Calculated properties

With HSE, we obtain for a pair made of zirconium-site silicon and zirconium-site silicon in m-ZrO2 (ground-state structure at each charge state q) (remark: not checked against measurements) an E(1+/0) - E_VBM of 0.92 eV, a linear pressure coefficient of ε(+1/0) − E_VBM of -5 meV/GPa and a pressure coefficient of EC − ε(+1/0) of 2 meV/GPa.
Calculations on molybdenum-site strontium in 3R-MoS2 (R3m) with HSE yield an acceptor ionization energy (0/1-) of 0.06 eV, an E_CBM - E(0/1-) of 1.24 eV, an E(1-/2-) - E_VBM of 0.64 eV and an E_CBM - E(1-/2-) of 0.66 eV.
Calculations on an yttrium monovacancy in cubic Y2O3 (Ia-3) (Y site with 6 O ligands, mean bond length 2.28 Å, net spin moment 3 μB when the charge is +2 and 2 μB when it is +1) with r²SCAN (remark: the spin is unsure; one charge would lose its carrier to a band; this method missed its lab check) yield an E(2+/1+) - E_VBM of -0.08 eV and an E_CBM - E(2+/1+) of 4.75 eV.
With HISS, we obtain for a pair made of interstitial hydrogen and gallium-site iron in hexagonal GaN (total magnetic moment 5 μB for q = +1 and 4 μB for q = 0, metastable configuration at q = 0) (remark: this method missed its lab check) an E(1+/0) - E_VBM of 1.60 eV and a donor ionization energy (1+/0) of 2.46 eV.
Calculations on interstitial platinum in zincblende BN with G₀W₀@r2SCAN + r2SCAN relaxation energies (remark: a lower state may be missing; the guest may have taken a host atom's site; not converged with the cell's size; spin-orbit coupling matters here, and is left out; less sure for a partly filled d or f shell; the host's gap may be too narrow; not checked against measurements) yield an E(1+/0) - E_VBM of 3.16 eV and an acceptor ionization energy (0/1-) of 4.27 eV.
With r²SCAN, we obtain for a pair made of oxygen-site nitrogen and silicon-site gallium in low quartz (SiO2) (ground-state structure at each charge state q) (remark: not checked against measurements) an acceptor ionization energy (0/1-) of 2.08 eV, a linear pressure coefficient of ε(0/-1) − E_VBM of -8 meV/GPa and a pressure coefficient of EC − ε(0/-1) of 101 meV/GPa.
With DD-r2SCAN, we obtain for interstitial platinum in ZB GaAs (total magnetic moment 1 μB for q = +1 and 0 μB for q = 0) an E(1+/0) - E_VBM of 0.26 eV and a donor ionization energy (1+/0) of 1.09 eV.
With r2SCAN with HSE06 band edges + a polaron self-interaction correction, we obtain for zirconium-site potassium in ordered Hf0.5Zr0.5O2 (Cmmm) (remark: the host's gap may be too narrow; the carriers probably lie mostly on the host's atoms) an E(2-/3-) - E_VBM of 1.10 eV and an E_CBM - E(2-/3-) of 4.20 eV.